Calculated properties

r²SCAN+rVV10 and r²SCAN run on C12H20 (P-1) finished: frequency of the most intense IR-active phonon = 3036 cm-1, integrated molar absorption coefficient of the strongest IR band = 229 km/mol, IR intensity summed over all modes = 1740 km/mol, highest polar longitudinal optical phonon frequency = 3114 cm-1
DFT (r2SCAN) run on ullmannite-type IrSbSe (P213) finished: ω_max = 244 cm-1, maximum longitudinal phonon frequency at the Gamma point = 240 cm-1, centroid of the phonon DOS = 171 cm-1, Debye temperature from the first moment of the phonon density of states = 329 K, widest gap in the phonon density of states = 16 cm-1, ZPVE = 31.9 meV/atom
r²SCAN+rVV10 run on As3Ba3NbO (No. 62), at 600 K finished: phononic part of the thermal conductivity = 1.1 W m⁻¹ K⁻¹, isotopically pure lattice thermal conductivity = 1.1 W m⁻¹ K⁻¹, κ_L at 100 nm grain size = 0.90 W m⁻¹ K⁻¹, lattice thermal diffusivity (D_lat) = 0.86 mm²/s, constant-volume heat capacity = 1.28 MJ/(m³ K), heat-capacity-weighted anharmonic linewidth (% of frequency) = 3.1
HSE06 + spin-orbit coupling run on CuGaSSe (No. 24), p-type transport finished: maximum power factor divided by relaxation time at 300 K = 13 ×10¹⁰ W/(m K² s), maximum power factor divided by relaxation time at 600 K = 44 ×10¹⁰ W/(m K² s), maximum power factor divided by relaxation time at 900 K = 73 ×10¹⁰ W/(m K² s)
r²SCAN + spin-orbit coupling run on moganite (silica) (No. 15), n-type conduction finished: absolute Seebeck coefficient S(T = 600 K) at doping level N = 1e+18 cm⁻³ = -494 μV/K, absolute Seebeck coefficient S(T = 600 K) at doping level N = 1e+19 cm⁻³ = -299 μV/K, absolute Seebeck coefficient S(T = 600 K) at doping level N = 1e+20 cm⁻³ = -124 μV/K
DFT (r2SCAN) run on KNaNbO5Sm (No. 129) finished: average second-order on-site IFC of K atoms = 32 N/m, average second-order on-site IFC of Na atoms = 82 N/m, average second-order on-site IFC of Sm atoms = 188 N/m, average second-order on-site IFC of Nb atoms = 643 N/m, average second-order on-site IFC of O atoms = 196 N/m
DFT (r2SCAN) run on rubidium hydroxide (No. 36) finished: √⟨u²⟩ per Cartesian component for Rb at 298 K = 0.152 Å, √⟨u²⟩ per Cartesian component for O at 298 K = 0.168 Å, √⟨u²⟩ per Cartesian component for H at 298 K = 0.182 Å
r²SCAN + spin-orbit coupling run on CsCdBr3 (P63/mmc), holes finished: absolute Seebeck coefficient S(T = 300 K) at doping level N = 1e+18 cm⁻³ = 564 μV/K, absolute Seebeck coefficient S(T = 300 K) at doping level N = 1e+19 cm⁻³ = 370 μV/K, absolute Seebeck coefficient S(T = 300 K) at doping level N = 1e+20 cm⁻³ = 212 μV/K, absolute Seebeck coefficient S(T = 300 K) at doping level N = 1e+21 cm⁻³ = 89 μV/K